TaNb3W4Mo4 (Cm, monoclinic) (-1.5% [100] uniaxial strain) was studied in DFT (PBE), where its first-shell Ta bond distance (max.) equals 2.833 Å and its strain averaged over the two transverse directions equals 0.484 %.
Within DFT (r2SCAN), WMoSe6 (P21, monoclinic) is found to have an electronic DOS in a window of about ±0.4 eV centered on the Fermi energy of 0.366 states/eV per atom.
PtPdGeSi (Cm, monoclinic) was studied in DFT (PBEsol), where its heat of formation equals -0.60 eV atom⁻¹.
Within GFN1-xTB (tight binding), LiAg7 (Fm-3m, cubic) (in the LiPt7 lattice) is found to have a polycrystalline P-wave velocity of 5.393 km s⁻¹, a polycrystalline shear wave velocity of 2.285 km s⁻¹ and a Debye temperature from elastic constants of 307.6 K.
Within DFT (LDA), Zr2CN (R-3m, rhombohedral) (remark: doubtful: the k-mesh, or the interpolation on it, may be too coarse) is found to have an electronic DOS in a window of about ±0.2 eV centered on the Fermi energy of 0.245 states/eV per atom.
SiC2 (P-3m1, trigonal) was studied in HSE06@PBE, where its calculated Eg equals 0.92 eV.
AlInAs2 (P4/mmm, tetragonal) was studied in DFT (PBEsol), where its calculated Eg equals 0.00 eV.
Within DFT (PBEsol), Ni2GeSi (P21/m, monoclinic) ((100)-plane biaxial strain: -1.6%) is found to have an electronic DOS in a window of about ±0.2 eV centered on the Fermi energy of 0.281 states/eV per atom and a ⟨σ∥⟩ (tension positive) of -2.827 GPa.